{"formula": "bixbyite Dy2O3", "case": "chlorine at an interstitial site", "xc": "HSE06", "remark": "a lower state may be missing; this method missed its lab check", "maximum stable charge state [e]": 1}
{"formula": "CuAu-ordered GaAlAs2", "sg": "P-4m2", "case": "interstitial Cr, an ordered alloy", "xc": "HSE06", "remark": "a lower state may be missing; a further charge may be stable; this method missed its lab check", "maximum stable charge state [e]": 1, "minimum stable charge q_min [e]": 0.00}
{"formula": "anosovite-type Ta3N5", "case": "tantalum-site carbon, on the 8f site with 6 N neighbours at a mean 2.09 Å", "xc": "HSE06", "remark": "not checked against measurements", "maximum stable charge state [e]": 3, "minimum stable charge q_min [e]": -1}
{"formula": "B-Ta2O5", "case": "tantalum-site titanium", "xc": "r²SCAN with HSE06 band edges", "remark": "a further charge may be stable; this method missed its lab check", "maximum stable charge state [e]": -1, "minimum stable charge q_min [e]": -2}